Calculated properties

Q: What does scalar-relativistic PBE0 give for a pair of neutral Rh and Ta atoms in vacuum (lowest-energy electronic solution found, vs. two non-interacting atoms) (remark: not checked against measurements; lacks spin-orbit coupling, which matters here)?
A: The energy relative to the separated atoms at R = 1.8 Å is -2.103 eV and the energy relative to the separated atoms at R = 2 Å is -3.884 eV.

Q: What does scalar-relativistic r2SCAN give for a pair of neutral Cl and Ba atoms in vacuum (lowest-energy electronic solution found, vs. two non-interacting atoms) (remark: not checked against measurements)?
A: The energy relative to the separated atoms at R = 0.25 Å is 9745.5 eV, the energy relative to the separated atoms at R = 0.3 Å is 6409.5 eV, the energy relative to the separated atoms at R = 0.35 Å is 4316.5 eV, the energy relative to the separated atoms at R = 0.4 Å is 3028.4 eV, the energy relative to the separated atoms at R = 0.45 Å is 2204.3 eV and the energy relative to the separated atoms at R = 0.5 Å is 1652.3 eV.

Task: estimate the scalar-relativistic r2SCAN result for a pair of neutral Sr and Re atoms in vacuum (lowest-energy electronic solution found, vs. two non-interacting atoms) (remark: not checked against measurements).
Answer: energy relative to the separated atoms at R = 0.35 Å 9645.2 eV, energy relative to the separated atoms at R = 0.4 Å 6627.4 eV, energy relative to the separated atoms at R = 0.45 Å 4666.3 eV, energy relative to the separated atoms at R = 0.5 Å 3311.3 eV, energy relative to the separated atoms at R = 0.6 Å 1741.0 eV and energy relative to the separated atoms at R = 0.7 Å 993.3 eV

Q: What does scalar-relativistic MP2 give for a pair of neutral He and Rh atoms in vacuum (lowest-energy electronic solution found, vs. two non-interacting atoms) (remark: not checked against measurements)?
A: The energy relative to the separated atoms at R = 2.4 Å is 0.168 eV, the energy relative to the separated atoms at R = 2.6 Å is 0.109 eV and the energy relative to the separated atoms at R = 2.8 Å is 0.056 eV.

Q: What does scalar-relativistic LDA give for a pair of neutral Cs and Tl atoms in vacuum (lowest-energy electronic solution found, vs. two non-interacting atoms) (remark: not checked against measurements)?
A: The energy relative to the separated atoms at R = 0.9 Å is 593.6 eV, the energy relative to the separated atoms at R = 1 Å is 376.7 eV and the energy relative to the separated atoms at R = 1.1 Å is 243.0 eV.

Q: What does scalar-relativistic LDA give for a pair of neutral Cu and Ir atoms in vacuum (lowest-energy electronic solution found, vs. two non-interacting atoms) (remark: not checked against measurements; lacks spin-orbit coupling, which matters here)?
A: The energy relative to the separated atoms at R = 1 Å is 152.6 eV, the energy relative to the separated atoms at R = 1.1 Å is 92.24 eV, the energy relative to the separated atoms at R = 1.2 Å is 55.58 eV, the energy relative to the separated atoms at R = 1.3 Å is 33.11 eV, the energy relative to the separated atoms at R = 1.4 Å is 19.21 eV and the energy relative to the separated atoms at R = 1.5 Å is 10.53 eV.

Task: estimate the scalar-relativistic LDA result for a pair of neutral Al and Cs atoms in vacuum (lowest-energy electronic solution found, vs. two non-interacting atoms) (remark: not checked against measurements).
Answer: energy relative to the separated atoms at R = 2 Å 4.098 eV, energy relative to the separated atoms at R = 2.2 Å 1.748 eV, energy relative to the separated atoms at R = 2.4 Å 0.482 eV, energy relative to the separated atoms at R = 2.6 Å -0.195 eV and energy relative to the separated atoms at R = 2.8 Å -0.529 eV

Q: What does scalar-relativistic ωB97M-V give for a pair of neutral Sn and Ta atoms in vacuum (lowest-energy electronic solution found, vs. two non-interacting atoms) (remark: not checked against measurements; lacks spin-orbit coupling, which matters here)?
A: The energy relative to the separated atoms at R = 1.8 Å is 9.038 eV, the energy relative to the separated atoms at R = 2 Å is 2.522 eV, the energy relative to the separated atoms at R = 2.2 Å is -0.306 eV and the energy relative to the separated atoms at R = 2.4 Å is -1.388 eV.

Task: estimate the scalar-relativistic PBE0 result for a pair of neutral He and Na atoms in vacuum (lowest-energy electronic solution found, vs. two non-interacting atoms) (remark: not checked against measurements).
Answer: energy relative to the separated atoms at R = 0.05 Å 4641.2 eV, energy relative to the separated atoms at R = 0.07 Å 2991.9 eV, energy relative to the separated atoms at R = 0.1 Å 1814.8 eV, energy relative to the separated atoms at R = 0.125 Å 1291.1 eV, energy relative to the separated atoms at R = 0.15 Å 955.9 eV and energy relative to the separated atoms at R = 0.2 Å 565.5 eV

Q: What does scalar-relativistic MP2 give for a pair of neutral C and Mg atoms in vacuum (lowest-energy electronic solution found, vs. two non-interacting atoms) (remark: not checked against measurements)?
A: The energy relative to the separated atoms at R = 1.3 Å is 7.950 eV, the energy relative to the separated atoms at R = 1.4 Å is 4.485 eV, the energy relative to the separated atoms at R = 1.5 Å is 2.120 eV, the energy relative to the separated atoms at R = 1.6 Å is 0.557 eV, the energy relative to the separated atoms at R = 1.8 Å is -1.033 eV and the energy relative to the separated atoms at R = 2 Å is -1.489 eV.

Task: estimate the scalar-relativistic PBE0 result for a pair of neutral As and Ag atoms in vacuum (lowest-energy electronic solution found, vs. two non-interacting atoms) (remark: not checked against measurements).
Answer: energy relative to the separated atoms at R = 1.4 Å 26.24 eV, energy relative to the separated atoms at R = 1.5 Å 16.18 eV, energy relative to the separated atoms at R = 1.6 Å 9.681 eV, energy relative to the separated atoms at R = 1.8 Å 2.713 eV, energy relative to the separated atoms at R = 2 Å -0.191 eV and energy relative to the separated atoms at R = 2.2 Å -1.297 eV

Q: What does scalar-relativistic ωB97M-V give for a pair of neutral Mg and Hg atoms in vacuum (lowest-energy electronic solution found, vs. two non-interacting atoms) (remark: not checked against measurements)?
A: The energy relative to the separated atoms at R = 0.6 Å is 800.8 eV, the energy relative to the separated atoms at R = 0.7 Å is 476.7 eV, the energy relative to the separated atoms at R = 0.8 Å is 298.8 eV, the energy relative to the separated atoms at R = 0.9 Å is 193.2 eV, the energy relative to the separated atoms at R = 1 Å is 125.6 eV and the energy relative to the separated atoms at R = 1.1 Å is 82.34 eV.